{"formula": "ordered Hf0.5Zr0.5O2", "sg": "Pc", "case": "(Al_Zr + Ta_Hf) complex, ordered alloy, ground-state structure in each charge state", "xc": "HSE06", "remark": "not checked against measurements", "relaxation volume (charge -1, Fermi level at the valence band top) [Å³]": -5.1, "relaxation volume (charge -1, Fermi level at the conduction band bottom) [Å³]": -6.9}
{"formula": "β-Si3N4", "case": "(Al_Si + O_N) complex, ground-state structure at each charge state q", "xc": "r²SCAN", "remark": "not checked against measurements", "relaxation volume (charge 0) [Å³]": 2.7, "slope of the formation energy with tensile biaxial strain in the (001) plane (charge 0) [meV/%]": -40, "slope of the formation energy with tensile strain under uniaxial stress along [100] (charge 0, minimum over orientations) [meV/%]": -28, "slope of the formation energy with tensile strain under uniaxial stress along [100] (charge 0, maximum over orientations) [meV/%]": 6}